DFT results

Calculations on a Ga atom (bonded to 4 O; 3.41 Å from the defect) at an O vacancy holding one H (charge +1; as H on metal; the missing O was bonded to 1 In and 2 Ga; nearest metals Ga at 1.8 Å, In at 1.9 Å, Ga at 2.2 Å, Ga at 3.6 Å and Ga at 3.7 Å) in a-InGaZnO (In:Ga:Zn = 1:2:1) with r2SCAN meta-GGA (remark: not checked against measurements; a learned potential made the glass; includes a lasting rearrangement of the glass; without the cell's charged background, about 0.2 eV higher per unit of positive charge; with the core hole its sign may differ) yield an initial-state Ga 1s binding-energy shift (relative to its element's mean in the defect-free film) of -0.26 eV and an initial-state Ga 1s binding-energy shift (relative to the same atom without the defect) of -0.13 eV.

With r²SCAN+rVV10//rev-vdW-DF2, we obtain for atomic Cl adsorbed on Ni/Si-terminated NiSi(111) precovered with 1.9 (Cp) per nm² (1.54 nm² surface supercell) (remark: the same calculation in rev-vdW-DF2 missed its lab check on clean surfaces) an adsorption energy (negative if bound) of -4.12 eV.